compound, symmetry, system, theory, E_vac − E_CBM [eV]
rhombohedral CaMgS2(10-10) slab, R-3m, 6.7 Å thin film, PBE+D3, 3.25